Calculated properties

With HSE06 hybrid DFT, we obtain for 2H-YCuO2 [P63/mmc] a theoretical minimum direct energy gap of 4.06 eV and a theoretical E_gap with SO coupling of 3.93 eV. As measured, YCuO2 (phase not stated) has an optical gap of 3.5 eV.

With G0W0 with the Wannier-Mott model (from r2SCAN), we obtain for Zn₄BeS₅ [#119] (remark: with the binding by the Wannier-Mott model) a theoretical optical bandgap at the G0W0/BSE level of 4.02 eV and a lowest direct exciton energy (G0W0+BSE) of 4.02 eV.

With r2SCAN meta-GGA, we obtain for TiO [#189] an elastic shear modulus of 145 GPa and an elastic modulus (E) of 360 GPa.

Calculations on the (001) surface of ZnFeRhO4 [Imma] with r2SCAN+U (remark: may be polar) yield an E_surf of 1.6 J m-2.

Calculations on ScRh₄In₃ [#139] with r2SCAN meta-GGA yield an E_form of -0.7 eV per atom.

Calculations on Tl₂S₃ (001) [#9] with r2SCAN+rVV10 yield an E_surf of 0.3 J m-2.

Calculations on Zn₂AlO₂N [#36] with AFQMC on cohesion (with the RPA's size correction) yield an atomisation energy per atom calculated with AFQMC of 4.53 eV per atom and a correlation fraction of the cohesive energy (E_coh^corr/E_coh) of 37 %.

With r2SCAN meta-GGA, we obtain for the (110) surface of V4Zn [I4/mmm] an electron work function of 4.6 eV.

Calculations on Fe₅Si₂B [#140] with r2SCAN+DMFT at 600 K with a fixed double counting yield a magnetic-ion contribution to the states at the poorer edge of the DMFT gap (0 if there is no gap or a wide band sets it) of 0.00 %.

With r2SCAN meta-GGA, we obtain for ZrTiZnN [#63] a total magnetic moment per atom of 0.0 Bohr magnetons per atom.

With r2SCAN+DMFT at 600 K with a fixed double counting, we obtain for MoMnAs₂ [#31] a magnetic-ion contribution to the states at the poorer edge of the DMFT gap (0 if there is no gap or a wide band sets it) of 0.00 % and a mean long-time local moment on manganese in dynamical mean-field theory of 2.76 μB.

Calculations on Cu₂HgSiS₄ [#31] with HSE06 hybrid DFT yield an average volume per atom of 20 Å³ per atom.

Calculations on Sr2AuBi [Fm-3m] with HSE06 hybrid DFT yield a theoretical band gap of 0.7 eV.

Calculations on Pm₄Si₃ (211) [#220] with r2SCAN meta-GGA yield an E_surf of 1.2 J m-2.

With r2SCAN meta-GGA, we obtain for Nb₆V₃Ni₃C₂ [#44] a mass per unit volume of 7.91 g/cm3, an E_compound − E_competing phases of -6 meV per atom, an atomization energy per atom of 6.22 eV per atom and a DOS at the Fermi level of 0.60 per eV per atom.

With r2SCAN+rVV10, we obtain for ordered Hg₀.₂Cd₀.₈Te [#82] a mass per unit volume of 6.18 g/cm3, an E_compound − E_competing phases of 3 meV per atom and an atomization energy per atom of 2.30 eV per atom.

Calculations on the (10-11) surface of Sr3V2O8 [R-3m] with r2SCAN+rVV10 yield an E_surf of 0.9 J m-2.

With HSE06 hybrid DFT, we obtain for Cs₂RuO₄ [#62] a theoretical minimum direct energy gap of 2.70 eV.

Calculations on defect chalcopyrite CdGa2Se4 [I-4] with r2SCAN+rVV10 yield a mass per unit volume of 5.28 g/cm3, an E_compound − E_competing phases of -18 meV per atom and an atomization energy per atom of 3.33 eV per atom. In experiments on it, the density is 5.32 g/cm³ (defect chalcopyrite).

Calculations on ZnBe₃Te₄ [#121] with HSE06 hybrid DFT yield a theoretical minimum direct energy gap of 2.75 eV and a theoretical E_gap with SO coupling of 2.44 eV.

With isotropic Eliashberg theory in PBEsol, we obtain for antiperovskite Cr₃GaN [#221] an isotropic Migdal–Eliashberg critical temperature of 3.3 K.

Calculations on β-ZnP₂ [#14] with r2SCAN meta-GGA yield a total magnetic moment per atom of 0.0 Bohr magnetons per atom.

With r2SCAN+rVV10, we obtain for Cu3MoTe4 [P-43m] a mass per unit volume of 6.55 g/cm3, an E_compound − E_competing phases of 51 meV per atom, an atomization energy per atom of 3.66 eV per atom and a DOS at the Fermi level of 0.36 per eV per atom.

With HSE06 hybrid DFT, we obtain for BaSrInSbO₆ [#216] a theoretical minimum direct energy gap of 2.89 eV.

With r2SCAN meta-GGA, we obtain for NaHgSb [#186] an E_form of -0.4 eV per atom.

With evGW0, we obtain for wolframite-type ScTaO4 [P2/c] a theoretical band gap of 6.7 eV.

Calculations on Li₄Fe₃GaO₈ [#115] with the RPA on the spins' coupling (on r2SCAN+U's orbitals) yield an E_AFM − E_FM (RPA) of -146 meV per magnetic atom.

Calculations on Ba₂SiTe₄ [#11] with r2SCAN+rVV10 (remark: the crystal is unstable) yield an energy change ΔE on separating out solid tellurium of 0.05 eV per Te atom.

Calculations on Cu₂SiSe₃ (112̄) [#9] with r2SCAN+rVV10 yield an E_surf of 0.6 J m-2.

Calculations on LaAgTa2O7 [I-4m2] with r2SCAN meta-GGA yield a bulk modulus B of 113 GPa.

Calculations on the (100) surface of NaP4N7 [C2/c] with r2SCAN meta-GGA yield an E_surf of 1.4 J m-2.

Calculations on FeCo₄Ga [#12] with r2SCAN+DMFT at 600 K with a fixed double counting yield a magnetic-ion contribution to the states at the poorer edge of the DMFT gap (0 if there is no gap or a wide band sets it) of 0.00 % and a mean long-time local moment on iron in dynamical mean-field theory of 2.39 μB.